Cs2MoOBr5 in I4mm, (100) surface, 15.0 Å film by r2SCAN+D3(BJ) => maximum local spin moment 0.461 μ_B
MgZnO2 in Pna21, No. 33, (1 0 0) slab, 14.1 Å film by BEEF-vdW (remark: doubtful: it includes the strain energy of another functional's geometry) => specific surface energy 1.23 J m⁻²
HgTl in Pm-3m, (110) surface, 5.3 Å film by DFT-PBEsol => specific surface energy 0.34 J m⁻²
CoPt3Cu2 in Pmm2, (110) surface, 6.5 Å film by DFT-PBEsol => density of states within about 0.2 eV of the Fermi energy 1.199 states/eV per atom, spin polarisation of the electronic states near the Fermi level -42.94 %, maximum local spin moment 1.982 μ_B
MnNi3 in P63/mmc, No. 194, (0001) slab, 6.1 Å film by DFT-HSE06 (remark: doubtful: it includes the strain energy of another functional's geometry) => specific surface energy 1.57 J m⁻²
Sc3Pd2Cu in P-3m1, (10-10) surface, 8.0 Å film by DFT-PBEsol => density of states within about 0.2 eV of the Fermi energy 0.777 states/eV per atom
LiGaPb2O6 in P-31m, No. 162, (10-10) slab, 4.7 Å film by HSEsol => calculated band gap 1.38 eV
MgZr4N5 in I4/m, No. 87, carbon-for-nitrogen substitution (next to 2 Mg and 4 Zr), 1 in 15 by DFT-r2SCAN => lattice constant a 7.223 Å, unit cell dimension c 4.541 Å, average distance from the dopant site to its 6 nearest neighbors 2.265 Å, relative change in mean atomic volume 0.773 %
4H-silver iodide by rVV10 => effective mass of electrons 0.19 m_0; vs experiment: AgI (phase not stated): electron mass 0.53 m_e (weighted average over directions)
Mg3Pd3Ga2 in Cmcm, No. 63, (1 1 0) slab, 7.7 Å film by r2SCAN-L => density of states within about 0.2 eV of the Fermi energy 0.419 states/eV per atom
Cs2BaSn2Te4 in C2/m, neutral Sn-on-Te antisite (7-fold site), 27-atom cell, from the pure elements by DFT-PBEsol => formation enthalpy 2.65 eV
In4GaAs4Sb in Cm, (010) surface, 8.6 Å film by r2SCAN+D3(BJ)-ATM => electron affinity (EA) 3.84 eV
Ta8Ir in I4/mmm, No. 139, neutral iridium-on-tantalum antisite defect (14-fold site), 27-atom cell, Ta-rich by DFT-PBEsol => formation enthalpy 1.00 eV
Nb5Pt4Cu in P4/mmm, No. 123 by optB88-vdW => density of states within about 0.4 eV of the Fermi energy 0.756 states/eV per atom
AgCu2Al4 in I4mm, No. 107, (1 0 0) slab, 6.9 Å film by DFT-r2SCAN (remark: doubtful: the cell's symmetry or starting geometry may have kept it from a lower structure) => density of states within about 0.2 eV of the Fermi energy 0.355 states/eV per atom
CaLaPd4Ga2 in P-6m2 by DFT-PBEsol (remark: without LO-TO splitting) => maximum zone-center phonon frequency (no LO-TO splitting) 213 cm^-1
Sc5Pd4Al in P4/mmm, No. 123, (1 0 1) slab, 9.7 Å film by v2-sregTM => calculated band gap 0.00 eV
strontium orthostannate (Sr2SnO4) in Pbam, No. 55, neutral strontium-site vacancy, 28-atom cell by DFT-PBEsol => total spin moment per cell 2 μ_B, maximum local spin moment 0.291 μ_B
CrPt5 in Amm2, No. 38, nickel-for-chromium substitution, 1 in 6 by DFT-PBEsol => substitution energy 0.71 eV
orthorhombic calcium metagermanate perovskite, bismuth-for-germanium substitution, 1 in 8 by r2SCAN+D3(BJ)-ATM => total spin moment per cell 1 μ_B, maximum local spin moment 0.162 μ_B
Mn3Pt in Pm-3m, (311) surface, 4.3 Å film by HSEsol (remark: doubtful: the result may owe much to the strain of another method's geometry) => density of states within about 0.2 eV of the Fermi energy 0.359 states/eV per atom, spin polarisation of the electronic states near the Fermi level -33.66 %, maximum local spin moment 4.227 μ_B
Au8Ga2Sb in C2/m, No. 12 by PET-OMAD-S (machine-learned potential) => E_f -0.06 eV per atom
ZrTi2Te6 in P-31m, No. 162, free-standing 2D crystal, 1 layer by DFT-HSE06 => density of states within about 0.2 eV of the Fermi energy 0.263 states/eV per atom
Ti2CoAl2 in I4mm, neutral Al vacancy (12-fold site), 25-atom cell by DFT-r2SCAN => average displacement of first-nearest-neighbor atoms away from the defect site 0.010 Å, maximum host-atom displacement Δr_max 0.057 Å